- Ag2CuAl [C2/c, monoclinic]: DFT (LDA) (remark: doubtful: it includes the strain energy of another functional's geometry) energy relative to the Cm order with 100% unlike pairs 3.295 meV/atom